DFT results

monoclinic tungsten trioxide (WO3) (#14), palladium incorporated on the tungsten sublattice / r2SCAN / nearest-neighbour Pd–O distance, charge state +1: 1.89 Å / off-center distance of the Pd dopant, charge state +1: 0.45 Å / nearest-neighbour Pd–O distance, charge state -1: 1.91 Å / off-center distance of the Pd dopant, charge state -1: 0.24 Å / nearest-neighbour Pd–O distance, charge state -2: 1.93 Å / off-center distance of the Pd dopant, charge state -2: 0.18 Å